DFT results

According to DD-PBE0, an O vacancy occupied by a single H atom in amorphous In-Al-Zn-O (In:Al:Zn = 3:1:2) (remark: a learned potential made the glass; not checked against measurements; leaves out levels buried in the valence band; some of its traps are shallow in r2SCAN, and may ionise in a larger cell) has a standard deviation over sites of the occupied Kohn-Sham defect level, charge -1 of 0.27 eV.